DFT results

PtGe (P2<sub>1</sub>3)
functional: WC
density of states within about 0.4 eV of the Fermi level: 0.306 states/eV per atom

HfWTi2O8 (Pmm2), -0.75% biaxial strain in the (001) plane
functional: GGA-PBEsol
density of states within about 0.4 eV of the Fermi level: 0.138 states/eV per atom
energy relative to the unstrained cell: 1.043 meV/atom
mean in-plane stress, positive in tension: -1.315 GPa

InB<sub>5</sub>As<sub>6</sub> (Amm2), under 6 GPa pressure
functional: GFN1-xTB (tight binding)
remark: doubtful: it relaxed to a cell whose proportions differ from the given one's by over 8%
density of states within about 0.4 eV of the Fermi level: 0.213 states/eV per atom

TiRuO<sub>4</sub> (P2<sub>1</sub>/c), +2.25% shear deformation between [001] and [010]
functional: GGA-PBEsol
density of states within about 0.4 eV of the Fermi level: 0.649 states/eV per atom
spin polarisation near the Fermi level: -12.66 %
largest spin moment on one atom: 0.360 μB
energy relative to the unstrained cell: 1.895 meV/atom
shear stress: 2.846 GPa